Calculations on a single TiOBr2 sheet adopting the NbOI2 crystal structure (fixed-lattice homogeneous switching, at the TS) with r2SCAN+rVV10 (remark: not checked against measurements) yield a shortest Ti-O bond distance (Ti coordination number 6) of 1.69 Å, a max. Ti-O distance (Ti CN = 6) of 2.06 Å, a shortest Ti-Br bond distance (Ti coordination number 6) of 2.57 Å and a max. Ti-Br distance (Ti CN = 6) of 2.58 Å.